Q: What does EAM (force field) give for FeCoPd (I4mm)?
A: The shear modulus (Hill average) is 44.97 GPa, the Young's modulus (Hill average) is 123.7 GPa, the elastic constant C11 is 257.9 GPa, the elastic constant C12 is 112.9 GPa, the elastic constant C13 is 160.4 GPa and the elastic constant C33 is 159.3 GPa.